Computed values

[r2SCAN+rVV10 with HSE06 band edges] Ba2OTe [P4/nmm], O on Te's site: zero-phonon energy for electron capture at a centre of charge +1 = 2.30 eV, reorganization energy for electron capture by the q = +1 defect = 0.63 eV, average vibrational quantum for electron capture by a centre of charge +1 = 26 meV, lower bound on the HR factor for electron capture at charge +1 = 23.7, classical barrier height Eb for radiationless electron capture at defect charge +1 = 1.11 eV, PL peak position for radiative electron capture by the +1 charge state = 1.67 eV
[r²SCAN] β-C2S, neutral Ca monovacancy, lattice site 4e, (x, y, z) = (0.3, 0.66, 0.57), at the Ca-rich chemical potential: formation energy E_f = 9.26 eV
[HSE06] Al2Mo3O12 [Pbcn], Si on Al's site (remark: further charges may be stable): charge-state transition level (0/+1) referenced to the VBM = 4.58 eV, charge-state transition level (0/+1) under the CBM = 0.70 eV
[r2SCAN+rVV10] InGdBa3S6 [R-3c, #167], (05-54) surface, top layer S, then S and S: filled surface-state level above Ev = 0.66 eV, energy separation of unfilled surface states below the conduction-band bottom = 0.16 eV, mean tensile surface stress (τ11 + τ22)/2 = 0.6 N/m